Calculated properties

* 2H-aluminium nitride, Co replacing Al, charge +1, spin 5/2, about C3v symmetry, nucleus: Al with 4 N at 1.88 to 1.92 Å, 3.13 Å from the atom with the most spin, mean of 6 alike: r²SCAN on HSE06 geometries (remark: the isotropic part lacks core polarization) isotropic component of the aluminum-27 hyperfine interaction 1.29 MHz, ²⁷Al anisotropic hyperfine constant b (A∥ = a + 2b) 0.84 MHz
* pentatitanium trisilicide (P63/mcm, hexagonal), interstitial Ge diffusion: RPBE on r²SCAN geometries (remark: not checked against measurements) Em along [001] 2.41 eV, Em (3D), upper bound 4.86 eV, dissolution energy of Ge at the rate-limiting saddle point (reference: bulk germanium) 2.33 eV, true interstitial energy above the ground-state configuration on a host lattice site 0.09 eV, Em for the direct interstitial mechanism, solute never residing on a host site 2.32 eV
* IGZO (R3m, rhombohedral), N replacing O, ordered model, O site with 3 Ga and 1 Zn neighbors, q = -1, defect density 1e20 cm⁻³, without phonon-carrier scattering: r²SCAN + T-matrix and Boltzmann transport (remark: this method missed its lab check on dopants that give free carriers; the defect's scattering is probably a little low; the real, disordered material conducts heat much less well) ⟨τph-def⁻¹⟩ at 1 THz (IFC perturbation only) 0.076 ns⁻¹, ⟨τph-def⁻¹⟩ at 1.5 THz (IFC perturbation only) 0.41 ns⁻¹
* Si dangling bond back-bonded to two Si and one O near the SiO2/Si(001) interface, 1.2 Å into the Si from interface 1, total charge 0, reaction: Si-F + H2O → Si-OH + HF: r2SCAN meta-GGA (remark: one path at one site in one model; not checked against measurements) relative energy of the initial configuration (zero: neutral passivated defect alone + gaseous H2O) -0.47 eV, transition-state energy relative to the isolated neutral passivated site and gas-phase H2O 1.08 eV, final-state energy relative to the isolated neutral passivated site and gas-phase H2O -0.02 eV